Simulation summary

Task: estimate the r2SCAN result for an O atom (bonded to 2 Ga and 1 Zn; 3.61 Å from the defect) at an O vacancy (charge 0; the missing O was bonded to 1 In, 1 Ga and 1 Zn; nearest metals Zn at 1.6 Å, Ga at 1.8 Å, In at 2.5 Å, Zn at 2.6 Å and In at 3.1 Å) in reduced-density amorphous InGaZnO4 (ρ = 5.24 g cm⁻³) (remark: not checked against measurements; a learned potential made the glass; with the core hole its sign may differ).
Answer: initial-state O 1s binding-energy shift (relative to its element's mean in the defect-free film) 0.09 eV and initial-state O 1s binding-energy shift (relative to the same atom without the defect) -0.33 eV